First-principles data

## sp²-bonded a-BN, reaction B-N + H2S → B-SH + H-N of one molecule with one B-N bond, pre-reactive complex, one site selected for low E$_{TS}$: d(B–N) = 1.41 Å, CN(attacked B) = 3 N, CN(leaving N) = 3 B, angles to the bond 112° and 123°
r2SCAN+rVV10 results
remark: the glass is a bond-switching model
QTAIM charge of the attacked B center: 2.27 e
Bader charge of the leaving nitrogen: -2.28 e
q$_{Bader}$(S of the molecule): 0.06 e
AIM charge on the hydrogen atom being transferred: -0.06 e